DFT-r2SCAN gives Pb2SiS4 in P21/c, monoclinic a me* at 21° from [101] of 0.35 m₀, an electron effective mass along b of 0.64 m₀ and an electron effective mass along a direction 26° from [100] of 6.2 m₀. r2SCAN+rVV10 gives Li2ZrCl6 in P-31c an electron mass m* in the basal (ab) plane of 3.8 m₀ and an electron mass parallel to the c-axis of 26 m₀. DFT-r2SCAN predicts that Ca2TiO4 in Pnma, orthorhombic has an electron mass parallel to the c-axis of 1.2 m₀, an electron effective mass along [100] of 1.2 m₀ and an electron effective mass along b of 1.2 m₀. r2SCAN+rVV10 predicts that CsPd2Te3 in P-3m1, trigonal has an electron mass m* in the basal (ab) plane of 0.30 m₀ and an electron mass parallel to the c-axis of 6.8 m₀. r2SCAN+U predicts that AgFeF5 in C2/c, monoclinic has an electron effective mass along b of 2.0 m₀, a me* at 5° from [101] of 3.5 m₀ and a me* at 5° from [10−1] of 5.0 m₀. r2SCAN+rVV10 gives MnGa2Se4 in P-42m, tetragonal an electron mass m* in the basal (ab) plane of 0.20 m₀ and an electron mass parallel to the c-axis of 0.26 m₀. r2SCAN+rVV10 gives Cs3NbPoS3 in R3m an electron mass m* in the basal (ab) plane of 1.7 m₀ and an electron mass parallel to the c-axis of 1.0 m₀. r2SCAN+rVV10 gives trigonal Se in P3121 an electron mass m* in the basal (ab) plane of 0.33 m₀ and an electron mass parallel to the c-axis of 0.15 m₀. DFT-r2SCAN gives CaAlCmO4 in I4mm, tetragonal an electron mass m* in the basal (ab) plane of 0.80 m₀ and an electron mass parallel to the c-axis of 1.1 m₀. DFT-r2SCAN gives Cu3In2GaSe6 in C2, monoclinic an electron effective mass along a direction 6° from [100] of 0.052 m₀ and a conduction-band effective mass normal to that direction of 0.053 m₀. DFT-r2SCAN predicts that Ca2Mg2GeSi in P4mm has an electron mass m* in the basal (ab) plane of 0.32 m₀ and an electron mass parallel to the c-axis of 0.80 m₀. r2SCAN+rVV10 predicts that Rb2HgNp3S8 in R3m, rhombohedral has an electron mass m* in the basal (ab) plane of 7.4 m₀. r2SCAN+rVV10 gives LaBi3Se6 in P21/m an electron effective mass at 6° from c* of 1.6 m₀ and a conduction-band effective mass normal to that direction of 0.54 m₀. DFT-r2SCAN gives Na2HPO4 in P21/c, monoclinic an electron effective mass along b of 0.49 m₀, an electron effective mass along a direction 3° from [100] of 0.51 m₀ and an electron effective mass at 3° from c* of 0.54 m₀. DFT-r2SCAN gives Ba3CaPa2O9 in P-3m1, trigonal an electron mass m* in the basal (ab) plane of 17 m₀ and an electron mass parallel to the c-axis of 8.3 m₀. DFT-r2SCAN gives BaPaUO6 in P-31c, trigonal an electron mass m* in the basal (ab) plane of 3.5 m₀ and an electron mass parallel to the c-axis of 21 m₀. DFT-r2SCAN gives Ac2CuUS6 in C2/m, monoclinic an electron effective mass at 23° from c* of 2.8 m₀, an electron effective mass along b of 7.9 m₀ and a me* at 3° from [10−1] of 10 m₀. r2SCAN+rVV10 gives C3H4AgN3 in Pna21, orthorhombic an electron effective mass along [100] of 0.59 m₀, an electron effective mass along b of 0.96 m₀ and an electron mass parallel to the c-axis of 4.3 m₀. r2SCAN+rVV10 gives C16H12Mn3N2O16 in P-1, triclinic an electron effective mass along [100] of 1.6 m₀ and a me* (18° from [001]) of 29 m₀. r2SCAN+rVV10 gives BaAl2S4 in Cccm an electron effective mass along [100] of 0.48 m₀, an electron effective mass along b of 0.57 m₀ and an electron mass parallel to the c-axis of 1.5 m₀. r2SCAN+U predicts that ZnNiPuO6 in C2/c, monoclinic has a me* at 21° from [101] of 7.7 m₀, an electron effective mass along b of 7.8 m₀ and a me* at 9° from [10−1] of 43 m₀. r2SCAN+U gives Ba2YCoO5 in P21/c, monoclinic an electron effective mass along b of 8.5 m₀. r2SCAN+rVV10 gives PuOCl in R-3m, rhombohedral an electron mass m* in the basal (ab) plane of 6.5 m₀. r2SCAN+rVV10 gives K6ICl5 in C2/m an electron effective mass along [100] of 0.43 m₀, an effective electron mass along c* of 0.43 m₀ and an electron effective mass along b of 0.44 m₀.